formula, space group, case, method, remark, result
m-HfO₂, -, "Nb-Zr pair (Nb_Hf–Zr_Hf), charge -1, spin 1, about C1 symmetry, nucleus: O with 1 Zr at 1.99 Å, 1 Hf at 2.07 Å and 1 Nb at 2.12 Å, 2.12 Å from the atom with the most spin", r2SCAN on HSE06 geometries, -, quadrupole coupling eQVzz/h of ¹⁷O -1.27 MHz; net spin on the atom (in its Voronoi cell) 0.071 electrons
amorphous Ga-Zn mixed oxide with a molar Ga-to-Zn ratio of 2:1, -, "O atom (bonded to 2 Ga and 1 Zn; 2.83 Å from the defect) at an O vacancy holding one H (charge +1; as H on metal; the missing O was bonded to 2 Ga and 1 Zn; nearest metals Ga at 1.6 Å, Zn at 2.4 Å, Ga at 2.4 Å, Ga at 3.1 Å and Ga at 3.1 Å)", DFT-r2SCAN, such values missed their lab check; a learned potential made the glass, quadrupole coupling C_Q of ¹⁷O 5.89 MHz; field-gradient asymmetry η 0.36
PtAl₂, Fm3̄m, Mg dopant on a Pt site (Mg_Pt), RPBE on r2SCAN geometries, not checked against measurements, solution energy (against bulk Mg and bulk Pt) 3.84 eV
V_Ga near the interface of HfO₂ with the (110) face of GaAs, -, "1.1 Å into the GaAs from interface 2, the lower (110) face of GaAs against HfO2, at a site bonded to 3 As + 1 O", DFT-r2SCAN, one site in one model; the defect moves or rebonds away from this site; the same calculation in HSE06 missed its lab check, effective correlation energy U (charge 0) 0.27 eV
"dangling bond on an In atom bonded to two As and one O, close to the interface of In-terminated InAs(001) with HfO₂", -, "0.3 Å into the InAs from interface 1, the upper cation-terminated (001) face of InAs against HfO2, total charge 0, reaction: among the atoms of In• + HF, a step that breaks As-In and F-H and forms As-H", RPBE + transition-state theory with a kT/h prefactor, one path at one site in one model; a more direct path may be much lower; not checked against measurements, log10 of the zero-point-corrected forward rate per second (at 125 °C) 8.9; log10 of the zero-point-corrected forward rate per second (at 400 °C) 10.8; log10 of the zero-point-corrected reverse rate per second (at 125 °C) 4.4; log10 of the zero-point-corrected reverse rate per second (at 400 °C) 8.1
"In-Ga-Zn oxide (amorphous, 1:2:1 metal atomic ratio)", -, "O atom (neighbours Zn at 1.99 Å (which has 4 O), In at 2.16 Å (6 O), Ga at 2.18 Å (5 O), In at 2.23 Å (6 O)), defect-free, quenched sample 5, 1 eV broadening, energy scale calibrated to ZnO's measured peak", r2SCAN with half a core hole, not checked against measurements; a learned potential made the glass, peak cross-section of the O K-edge absorption (1st of 3 peaks) 1.12 Mb; peak cross-section of the O K-edge absorption (2nd of 3 peaks) 0.93 Mb; peak cross-section of the O K-edge absorption (3rd of 3 peaks) 0.96 Mb
monoclinic ZrO2, P21/c, "C on O's site next to Cl on O's site, in its lowest form at each charge", DFT-r2SCAN, not checked against measurements, "lowest principal value of the elastic dipole (positive if it expands the crystal) (charge +3, Fermi level at the valence band top) -1.3 eV; middle principal value of the elastic dipole (positive if it expands the crystal) (charge +3, Fermi level at the valence band top) 12.7 eV; highest principal value of the elastic dipole (positive if it expands the crystal) (charge +3, Fermi level at the valence band top) 18.9 eV"
α-cristobalite SiO2(101) with 4.9 single silanols per nm², -, "reaction O-WCl4* + N2H4 → O-WCl3(NHNH2)* + HCl (co-reactant's ligand exchange; following O-H* + WCl5 → O-WCl4* + HCl; the grafted W is bonded to one O and one OH of the surface), 1.63 nm² cell", HSE06-D3(BJ)//r2SCAN+rVV10 with a ωB97M-V cluster correction, not checked against measurements, adsorption energy before reaction (negative if bound) -1.77 eV
m-ZrO₂ (space group P21/c) with substitutional Sc at 6.25% of cation sites and H at 3.12% of anion sites, -, "stress-free, one quasi-random Zr30Sc2O62H2 cell", r2SCAN+rVV10, not checked against measurements, energy relative to the polar Pca21 phase -39.2 meV per formula unit
the gas-phase protolysis BBr(OH)2 + H2O → B(OH)3 + HBr, -, -, PBE0-D3(BJ)//ωB97X-D3(BJ), the same calculation in ωB97M-V missed its lab check on activation energies, "activation enthalpy at 298 K (from separated reactants, singlet path) 24.5 kJ/mol"
"In-Ga-Zn oxide (amorphous, 3:1:1 metal atomic ratio)", -, "O atom (bonded to 1 In, 1 Ga and 1 Zn at 1.85 to 2.21 Å), defect-free, quenched sample 7", LAK on r2SCAN geometries, such values missed their lab check; a learned potential made the glass, quadrupole coupling C_Q of ¹⁷O 5.25 MHz
monoclinic HfO₂(001) film on an amorphous SiO₂ substrate, -, O atom (bonded to 4 Hf at 2.11 to 2.36 Å; 2.3 Å from the defect's centre; 5.2 Å into the monoclinic HfO2 from the interface) at an O vacancy (charge +1; spin moment 1 μB; 5.9 Å into the monoclinic HfO2 from the interface) in a stack, PBEsol ΔSCF on HSE06 geometries, atoms' shifts narrowly missed their lab check; one small model of the interface, initial-state part of the O 1s shift (relative to the mean line inside the monoclinic HfO2 without the defect) 0.83 eV; final-state (screening) part of the O 1s shift (relative to the mean line inside the monoclinic HfO2 without the defect) -0.09 eV
"the aqueous cleavage of the Zn-O bond of Zn(OH)(H2O)2-OSn(OH)3 (a cluster model of an oxide of In, Ga, Zn or Sn, such as IGZO or ITO) by H3PO4", -, "3 further explicit waters, etchant at 1 mol/L, a path on which the metal first binds the new group", PBE0-D3(BJ)/SMD//B3LYP-D4, "this method missed its lab check; the metal has fewer neighbors than in many solids, so may react far more easily than its film; the metal may hold too few waters; ωB97M-V's barriers on metals are below measured ones; forms with a further bridge, which can be much lower, were left out", "Gibbs energy barrier at 25 °C (largest rise from the reactants or any minimum reached first) 17.4 kJ/mol; log10 of the Eyring rate per bond in s⁻¹ (25 °C, 1 mol/L of etchant) 9.7"
free-standing 2H-WS₂ monolayer containing Ni_W beside V_S, -, -, r2SCAN+rVV10 with spin–orbit coupling, such values missed their lab check, transition level above valence band (-1/-2) 2.29 eV; transition level below conduction band (-1/-2) -0.58 eV; transition level relative to the vacuum level (-1/-2) -3.43 eV
α-GaN, -, "Fe-H pair (Fe_Ga–Hᵢ), net spin 5 μB at charge +1 and 4 μB at charge 0, in a metastable form at charge 0", DFT-HSE06, a lower electronic state was found; such values missed their lab check, emission width at 0 K (electron capture at charge +1) 0.45 eV; emission width at 0 K (hole capture at charge 0) 0.36 eV
cassiterite (SnO₂), -, "Sb-vacancy pair (Sb_Sn–V_O), in its lowest form at each charge", DD-r2SCAN, the pair may not be bound; its two charges lie on unlike sites or axes; not checked against measurements, transition level above valence band (+3/+1) 2.22 eV; pressure coefficient of the transition level's height above the valence band (+3/+1) -1 meV/GPa; pressure coefficient of the transition level's depth below the conduction band (+3/+1) 55 meV/GPa
"monolayer of AlInS₃ adopting the α-In₂Se₃ structure, layer sequence S–In–S–Al–S from top to bottom", -, "relaxed from a polar start, fourfold metal below and sixfold above", r2SCAN+rVV10, not checked against measurements; another form is lower than the polar one, theoretical band gap 2.0 eV
elementary step Mo(OH)Cl₄* + H* → MoCl₄* + H₂O* on β-Mo₂N(001) with mixed Mo/N termination, -, -, r2SCAN+rVV10//rev-vdW-DF2, this method puts whole depositions too far uphill; may include the slab's own magnetism, reaction energy (each species adsorbed separately) 0.30 eV
a-InGaZnO₄ cooled at a rate of 270 × 10¹² K/s, -, "Zn atom (bonded to 4 O; 2.76 Å from the defect) at interstitial H (charge -1; as a hydroxyl; nearest metals In at 2.4 Å, In at 2.6 Å, Zn at 2.6 Å, Zn at 2.8 Å and Ga at 2.9 Å)", DFT-r2SCAN, "not checked against measurements; a learned potential made the glass; it may ionize in a larger cell; metals trap two of the electrons, and in HSE06 such forms are almost never as stable as charge +1; includes a lasting rearrangement of the glass; without the cell's charged background, about 0.2 eV higher per unit of positive charge; with the core hole its sign may differ", initial-state Zn 1s binding-energy shift (relative to its element's mean in the defect-free film) -0.18 eV; initial-state Zn 1s binding-energy shift (relative to the same atom without the defect) 0.04 eV
amorphous In-Ga oxide (In:Ga = 1:5), -, "Ga atom (bonded to 4 O; to 5 O without the defect; 3.90 Å from the defect) at an O vacancy (charge +2; the missing O was bonded to 3 Ga; nearest metals Ga at 1.9 Å, Ga at 2.2 Å, Ga at 2.8 Å, Ga at 3.0 Å and Ga at 3.3 Å)", DFT-r2SCAN, "not checked against measurements; a learned potential made the glass; includes a lasting rearrangement of the glass; without the cell's charged background, about 0.2 eV higher per unit of positive charge; with the core hole its sign may differ", initial-state Ga 1s binding-energy shift (relative to its element's mean in the defect-free film) 0.16 eV; initial-state Ga 1s binding-energy shift (relative to the same atom without the defect) 0.08 eV
"clean, distorted cubic TaN(100) surface", -, "C atom (bonded to N and 2 C; one of 2 alike) of intact adsorbed benzotriazole, coverage 0.65 per nm²", r2SCAN on r2SCAN+rVV10 geometries, "the thin slab distorts; the surface is metastable, as it has a lower form", "Bader charge of C (ground state) 0.40 e; Bader charge of C (with the core hole, counting its charge) -0.87 e; adsorbate's gain of Bader electrons with the core hole (which overstates the charge transfer) 0.70; range of the initial-state C 1s shifts over the like atoms (highest less lowest) 0.05 eV"
interstitial C near the interface of Al2O3 on 4H-SiC(0001), -, "1.0 Å into the amorphous Al2O3 from interface 1, the Si face, (0001), of 4H-SiC against Al2O3, bonded to 1 O + 1 Si at charge +2, bonded to 1 Al + 1 H + 1 O + 1 Si at charge -2", DFT-r2SCAN, one site in one model; includes a wider rearrangement of the stack; the defect moves or rebonds away from this site; the same calculation in HSE06 missed its lab check, transition level above valence band of 4H-SiC (0/-1) 1.73 eV
elementary step SiH₃N(CH₃)₂* → N(CH₃)₂* + SiH₃* on the Si-terminated C54-TiSi₂(111) slab bearing 13.2 F per nm², -, 1.36 nm² cell, rev-vdW-DF2, "this method missed its lab check on clean surfaces' barriers; the layer has a lower arrangement that the search missed; the barrier may be too high, as the path starts above the reactants' lowest state; the surface itself rearranges; counts from the reactant's rearranged layer; the top may be too high, as its layer is in a higher form than the reactant's; the search may have missed a lower arrangement of the layer; may include a further rebuilding of the surface; the layer is metastable; any barrier to entering the layer is left out", energy of the transition state relative to the gas-phase reactant 0.09 eV
CoSi2, Fm-3m, Zr on Si's site near Si on Co's site, LAK + defect scattering theory, not checked against measurements, residual resistivity in the dilute limit 18.3 μΩ cm per at.%